tetragonal NbSiSb (P4/nmm), (101)-oriented surface, film thickness 6.6 Å by DFT (PBEsol) -> density of states within about 0.2 eV of the Fermi level 0.822 states/eV per atom
Ti5CN4 (I4/mmm), (110) surface, 8.4 Å film by DFT-LDA -> density of states within about 0.2 eV of the Fermi level 0.397 states/eV per atom
cubic Ni6BSn2 (Fm-3m) by r2SCAN meta-GGA -> density of states within about 0.2 eV of the Fermi level 0.618 states/eV per atom
Sc3Mo4 (I4/mmm), (100) surface, 4.8 Å film by HISS -> density of states within about 0.2 eV of the Fermi level 0.943 states/eV per atom